Simulation summary

Ge3Si(010) surface (Pmm2, orthorhombic), H-capped slab of thickness 19.5 Å; HSE12s; IP: 4.47 eV
BaCdBiF, (100) surface slab, slab thickness of about 9 Å, indexed in the ordered cell, Bi atoms nearest the surface replaced with Sb; AM05; IP: 2.59 eV
Sn3S4Se2 (C2/m, monoclinic), nanosheet, thickness of 2 layers; rev-vdW-DF2; IP: 6.31 eV
In2Al3P4Sb(11-20) surface (R3m, rhombohedral), 8.2 Å thin film; LAK; IP: 5.37 eV
Ba5SnS6 (C2/m), (010) surface, 19.9 Å film; DFT-LDA; IP: 3.35 eV
CoPTe(010) surface (P2_1/c, monoclinic), 5.8 Å thin film; r2SCAN+rVV10; IP: 5.04 eV
PbGe2Br6 (C2/m, monoclinic), nanosheet, layer number N = 1; rVV10; IP: 6.84 eV
MgCd2Se3(10-10) surface (P-3m1, trigonal), 13.7 Å thin film; LAK; IP: 6.08 eV
ZrP2O6F2, nanosheet; HISS; IP: 9.92 eV
TlCdBr3 (Pnma), (010) surface, 6.1 Å film; DFT (PBEsol); IP: 6.72 eV
Y2CI2 (P-3m1, trigonal), nanosheet, thickness of 3 layers; rVV10; IP: 5.21 eV
Pb4CdS5(001) surface (I4/m, tetragonal), 11.7 Å thin film; DFT (r2SCAN); IP: 4.68 eV
InGaSTe (R3m), sheet, 2 layers; r2SCAN+D3(BJ)-ATM+SOC (remark: doubtful); IP: 6.03 eV
Sn2Se3(010) surface (Pnma, orthorhombic), 4.0 Å thin film; DFT (r2SCAN); IP: 5.96 eV
InGaNSb(100) surface (Pmn2_1, orthorhombic), 5.7 Å thin film; DFT (r2SCAN); IP: 5.16 eV
RaAg2SnS4(010) surface (I222, orthorhombic), 7.2 Å thin film; HSE12s; IP: 6.58 eV
Mg2AgInSe4 (Cm), (010) surface, 4.3 Å film; r2SCAN+rVV10; IP: 6.00 eV
Mg5SSe4(010) surface (Immm, orthorhombic), 10.8 Å thin film; HLE17; IP: 6.51 eV
SrLaAuSTe2(010) surface (Cmcm, orthorhombic), 21.6 Å thin film; DFT (r2SCAN); IP: 3.83 eV
InGa3AlP5(010) surface (Cm, monoclinic), 3.9 Å thin film; hybrid DFT (HSE06); IP: 6.15 eV
GaAlBAs3(010) surface (Cm, monoclinic), 9.4 Å thin film; HLE17; IP: 6.33 eV
BaGaSnH (P3m1), (11-20) surface, 11.3 Å film; DFT (r2SCAN); IP: 3.83 eV
Hg3Se2Te(010) surface (Cc, monoclinic), 13.3 Å thin film; mBEEF; IP: 5.44 eV
Hf4S7Se, nanosheet; HSE12; IP: 6.90 eV